Calculated properties

formula; space group; case; method; result
aluminum arsenide; F-43m, No. 216; P_As at the (110) APB, with an in-plane translation away from the ideal structure, q = 0; r²SCAN; "nearest-neighbor distance of P on the site nearest the fault plane 2.367 angstrom; P nearest-neighbour distance far from the fault plane 2.4 angstrom; ΔV_rel at a site remote from the fault plane -5.0 Å3"
Ir; Fm-3m; P on Ir's site at the 1/2⟨110⟩ edge dislocation, Burgers vector 1/2⟨110⟩, line along ⟨112⟩, glide plane (111), one defect per 9.4 Å of line; PBEsol; "shortest interatomic distance to P at the core 2.27 angstrom; Loewdin partial charge of the phosphorus atom at the dislocation core 0.06 e; lowest-energy site to core center distance 1.7 angstrom; excess Voronoi volume of the lowest-energy site, evaluated in the undecorated dislocation core 5.8 %"
tantalum metal; Im-3m, No. 229; P solute substituting for Ta at the edge dislocation with Burgers vector 1/2⟨111⟩, b = 1/2⟨111⟩, line direction ⟨112⟩, slip plane (110), defect spacing of 8.0 Å along the line; PBEsol; "shortest interatomic distance to P in the bulk crystal 2.8 angstrom; Lowdin charge of P, bulk -0.18 e"